Calculated properties

According to DFT (r2SCAN), intermetallic Ti5Pd3 (P4/mmm) (remark: metallic, and in good metals electrons carry most of the heat) has a bulk/shear modulus ratio of 2.71, a speed of longitudinal sound waves of 5.57 km s⁻¹, a S-wave velocity VS of 2.77 km s⁻¹, a Debye sound velocity vD of 3.11 km s⁻¹, a Debye temp. of 368 K and a lower limit of lattice thermal conductivity of 0.98 W/(m K).
According to DFT (r2SCAN), intermetallic Ba2In3Sn2 (C2/m) has a V/N of 32.3 Å³/atom.
At the r²SCAN+rVV10 level, the potassium lithium barium bromide KLiBaBr4 (P21/m) shows an E_above_hull of 38 meV per atom, a cohesive energy of 3.65 eV per atom and a density of 3.81 g cm⁻³.
According to r²SCAN shifted to the HSE06 gap, the potassium cobalt zinc hydride KCoZnH6 (P312) has a lowest photon energy with direct absorption coefficient α_dir ≥ 1 μm⁻¹ of 4.24 eV, a computed absorption edge offset above Eg of 1.01 eV, a lowest photon energy with direct absorption coefficient α_dir ≥ 10 μm⁻¹ of 5.73 eV, an α_dir(589 nm) of 0.00 per μm and a theoretical maximum power conversion efficiency of a 0.5 μm thick solar cell from direct absorption of 0.0 %.